amorphous Si0.7Al0.3O1.084N0.51
functional: r²SCAN+rVV10
remark: a learned potential made the glass
minimum thermal conductivity κ_min at 300 K from the Cahill model: 1.4 W/m-K
Cahill minimum lattice thermal conductivity κ_min at high temperature: 1.8 W/m-K
longitudinal acoustic (LA) sound velocity vLA: 7.90 km/s
vT: 4.52 km/s

amorphous Hf0.79Al0.21O1.703N0.128
functional: r²SCAN+rVV10
remark: a learned potential made the glass
minimum thermal conductivity κ_min at 300 K from the Cahill model: 0.96 W/m-K
Cahill minimum lattice thermal conductivity κ_min at high temperature: 1.1 W/m-K
longitudinal acoustic (LA) sound velocity vLA: 4.92 km/s
vT: 2.61 km/s

amorphous Ta71Ti29 oxide
functional: r²SCAN+rVV10
remark: a learned potential made the glass
minimum thermal conductivity κ_min at 300 K from the Cahill model: 0.82 W/m-K
Cahill minimum lattice thermal conductivity κ_min at high temperature: 0.89 W/m-K
longitudinal acoustic (LA) sound velocity vLA: 4.35 km/s
vT: 2.33 km/s

amorphous Zr0.62Hf0.38O1.042N0.639
functional: r²SCAN+rVV10
remark: a learned potential made the glass
minimum thermal conductivity κ_min at 300 K from the Cahill model: 0.99 W/m-K
Cahill minimum lattice thermal conductivity κ_min at high temperature: 1.1 W/m-K
longitudinal acoustic (LA) sound velocity vLA: 5.50 km/s
vT: 2.85 km/s

amorphous 43.9Al2O3·36ZrO2·20.1TiO2
functional: r²SCAN+rVV10
remark: a learned potential made the glass
minimum thermal conductivity κ_min at 300 K from the Cahill model: 1.3 W/m-K
Cahill minimum lattice thermal conductivity κ_min at high temperature: 1.6 W/m-K
longitudinal acoustic (LA) sound velocity vLA: 6.88 km/s
vT: 3.74 km/s

amorphous Hf90Nb10 oxide
functional: r²SCAN+rVV10
remark: a learned potential made the glass
minimum thermal conductivity κ_min at 300 K from the Cahill model: 0.92 W/m-K
Cahill minimum lattice thermal conductivity κ_min at high temperature: 1.0 W/m-K
longitudinal acoustic (LA) sound velocity vLA: 4.76 km/s
vT: 2.46 km/s

amorphous C55B40H5 at 2.944 g/cm³
functional: r²SCAN+rVV10
remark: a learned potential made the glass; the glass is under strong stress
minimum thermal conductivity κ_min at 300 K from the Cahill model: 1.9 W/m-K
Cahill minimum lattice thermal conductivity κ_min at high temperature: 5.3 W/m-K
longitudinal acoustic (LA) sound velocity vLA: 14.6 km/s
vT: 8.64 km/s

amorphous As33Sb26Se41
functional: r²SCAN+rVV10
remark: a learned potential made the glass; its conductivities tend to be high
minimum thermal conductivity κ_min at 300 K from the Cahill model: 0.27 W/m-K
Cahill minimum lattice thermal conductivity κ_min at high temperature: 0.28 W/m-K
longitudinal acoustic (LA) sound velocity vLA: 2.31 km/s
vT: 1.22 km/s

amorphous 77SnO2·23GeO2
functional: r²SCAN+rVV10
remark: a learned potential made the glass
minimum thermal conductivity κ_min at 300 K from the Cahill model: 0.94 W/m-K
Cahill minimum lattice thermal conductivity κ_min at high temperature: 1.1 W/m-K
longitudinal acoustic (LA) sound velocity vLA: 5.08 km/s
vT: 2.64 km/s

amorphous Si57N17H26 (at.%, 2.455 g/cm3)
functional: r²SCAN+rVV10
remark: a learned potential made the glass
minimum thermal conductivity κ_min at 300 K from the Cahill model: 1.3 W/m-K
Cahill minimum lattice thermal conductivity κ_min at high temperature: 1.7 W/m-K
longitudinal acoustic (LA) sound velocity vLA: 7.87 km/s
vT: 4.35 km/s

amorphous La42Ta31Ge27 oxide
functional: r²SCAN+rVV10
remark: a learned potential made the glass
minimum thermal conductivity κ_min at 300 K from the Cahill model: 0.76 W/m-K
Cahill minimum lattice thermal conductivity κ_min at high temperature: 0.82 W/m-K
longitudinal acoustic (LA) sound velocity vLA: 4.30 km/s
vT: 2.23 km/s

amorphous Si46Te14S40
functional: r²SCAN+rVV10
remark: a learned potential made the glass; its conductivities tend to be high
minimum thermal conductivity κ_min at 300 K from the Cahill model: 0.42 W/m-K
Cahill minimum lattice thermal conductivity κ_min at high temperature: 0.43 W/m-K
longitudinal acoustic (LA) sound velocity vLA: 3.37 km/s
vT: 1.96 km/s